Computed values

We ran DFT (r2SCAN) on the F-43m InP host with beryllium incorporated at 1.56% of the indium lattice positions (3.1×10²⁰ cm⁻³) (r2SCAN+rVV10 cell dimensions of the dopant-free crystal, periodic dopants in the neutral charge state, local point group -43m) (remark: not checked against measurements) and found that its mean nearest-neighbor distance of Be is 2.261 Å, its displacement of Be from the lattice site is 0.00 Å and its mean nearest-neighbor distance of the replaced atom in the undoped host is 2.549 Å. When InAs (F-43m) with Be on 1.56% of the In sites (2.8×10²⁰ cm⁻³) (periodic array of neutral dopants, at the undoped r2SCAN+rVV10 lattice, site symmetry -43m) is calculated with DFT (r2SCAN) (remark: not checked against measurements), the mean nearest-neighbor distance of Be is 2.333 Å, the displacement of Be from the lattice site is 0.00 Å and the mean nearest-neighbor distance of the replaced atom in the undoped host is 2.634 Å. We ran DFT (r2SCAN) on the F-43m InP host with beryllium incorporated at 3.7% of the indium lattice positions (7.3×10²⁰ cm⁻³) (r2SCAN+rVV10 cell dimensions of the dopant-free crystal, periodic dopants in the neutral charge state, local point group -43m) (remark: not checked against measurements) and found that its mean nearest-neighbor distance of Be is 2.278 Å, its displacement of Be from the lattice site is 0.00 Å and its mean nearest-neighbor distance of the replaced atom in the undoped host is 2.549 Å.